* Sc2FePt (space group Fm-3m): PBEsol+SOC electronic density of states near the Fermi level (within about 0.4 eV) 0.514 states/eV per atom
* tetragonal GaFeHf<sub>4</sub> (space group P4/mcc): MACE-MPA-0 (machine-learned potential) ΔE<sub>f</sub> -0.30 eV atom⁻¹
* trigonal PbMnTeO<sub>6</sub> (space group P312): r2SCAN meta-GGA (remark: not the ground state) ΔE<sub>f</sub> -1.52 eV atom⁻¹
* tetragonal NiRh<sub>2</sub>ScB (space group P4/mmm), neutral missing rhodium atom, 30-atom cell, from the pure elements: r2SCAN meta-GGA defect formation energy 1.86 eV
* tetragonal AgNiCaGe(100) surface (space group P4/nmm), 7.9 Å film: MS-B86bl electronic density of states near the Fermi level (within about 0.2 eV) 0.393 states/eV per atom
* CrB4 (space group Pnnm), (001) surface, 4.2 Å film: r2SCAN meta-GGA work function 4.85 eV
* monoclinic CuIrCa<sub>4</sub>(001) surface (space group C2/c), 8.0 Å film: r2SCAN meta-GGA work function 2.67 eV
* trigonal InCuAgAu (space group P3m1): DFT (PBEsol) (remark: without LO-TO splitting) top zone-centre optical mode 204 1/cm
* tetragonal lithium tetraiodogallate (LiGaI<sub>4</sub>) (space group I-4), neutral missing lithium atom, 48-atom cell: r2SCAN meta-GGA net spin magnetisation per cell 1 μB, maximum local spin moment 0.103 μB
* tetragonal PtCo (space group P4/nmm): r2SCAN meta-GGA magnetic moment per atom 1.15 μ_B/atom; vs experiment: PtCo (L1_0, P4/mmm): saturation moment per atom 0.95 μB (sample only partially ordered, neutron diffraction)
* cubic CoRhMnTi(110) surface (space group F-43m), 4.2 Å film: PBEsol+DMFT largest screened d-shell local moment in the paramagnetic phase 3.775 μB, largest instantaneous d-shell magnetic moment 3.893 μB
* hexagonal PdLaSi (space group P6<sub>3</sub>/mmc): PET-OMat-S (machine-learned potential) volume 22.6 Å³/atom
* BaFe2H6 (space group P6/mmm), (10-11) surface, 9.2 Å film: r2SCAN meta-GGA work function 3.60 eV
* tetragonal Ni<sub>2</sub>SrSi<sub>2</sub>N(100) surface (space group I4/mmm), 5.7 Å film: vdW-DF2 (remark: doubtful: it includes the strain energy of another functional's geometry) surface energy γ 1.14 J/m^2
* tetragonal In<sub>2</sub>Mg<sub>6</sub>N (space group P4/mmm), aluminum incorporated on the indium sublattice, 1 in 8: HSE06 hybrid DFT (remark: doubtful: it includes the strain energy of another functional's geometry) energy of substitution 0.43 eV
* orthorhombic distrontium stannate (Sr<sub>2</sub>SnO<sub>4</sub>) (space group Cmce), lutetium incorporated on the strontium sublattice, 1 in 8: r2SCAN meta-GGA a-axis lattice constant 5.791 Å, cell length b 12.51 Å, unit cell dimension c 5.820 Å, average distance from the dopant site to its 8 nearest neighbors 2.563 Å, ΔV<sub>atom</sub>/V<sub>atom</sub> 1.261 %
* orthorhombic AgRbO<sub>2</sub> (space group Pmmm): SevenNet-l3i5 (machine-learned potential) bulk modulus K 39 GPa
* gamma-dimagnesium silicate, bismuth incorporated on the magnesium sublattice, 25% Bi: HSE06 hybrid DFT a-axis lattice constant 8.810 Å, average distance from the dopant site to its 6 nearest neighbors 2.399 Å, ΔV<sub>atom</sub>/V<sub>atom</sub> 29.63 %
* Ga2Al2NP3 (space group P3m1), (11-20) surface, 7.3 Å film: SevenNet-l3i5+D3(BJ) (machine-learned potential) surface energy γ 0.63 J/m^2
* tetragonal AgV<sub>4</sub>Te<sub>8</sub> (space group I-4m2), neutral missing tellurium atom (4-fold site), 26-atom cell: DFT (PBEsol) electronic density of states near the Fermi level (within about 0.4 eV) 0.608 states/eV per atom, spin polarization near the Fermi level 20.31 %, net spin magnetisation per cell 12.71 μB, maximum local spin moment 1.662 μB
* monoclinic Ti<sub>4</sub>W<sub>2</sub>VNbC<sub>8</sub> (space group C2/m): DFT (PBEsol) electronic density of states near the Fermi level (within about 0.4 eV) 0.364 states/eV per atom, E<sub>mix</sub> (ref. NbWTi<sub>2</sub>C<sub>4</sub> and VWTi<sub>2</sub>C<sub>4</sub>, both R-3m) 6.811 meV/atom
* tetragonal AgPd<sub>2</sub>Sc<sub>2</sub> (space group P4/mbm), neutral scandium-on-silver antisite defect, 30-atom cell, from the pure elements: r2SCAN meta-GGA defect formation energy -0.43 eV
* triclinic Al<sub>5</sub>W (space group P-1), neutral missing aluminum atom (next to 9 Al and 3 W), 36-atom cell: r2SCAN meta-GGA electronic density of states near the Fermi level (within about 0.4 eV) 0.187 states/eV per atom
* TaPt3Se6Te2 (space group P3m1), Ga substituting for Pt (site 1 of 3), 1 in 9: r2SCAN+D3(BJ) a-axis lattice constant 3.738 Å, unit cell dimension c 22.71 Å, average distance from the dopant site to its 6 nearest neighbors 2.588 Å, ΔV<sub>atom</sub>/V<sub>atom</sub> -1.227 %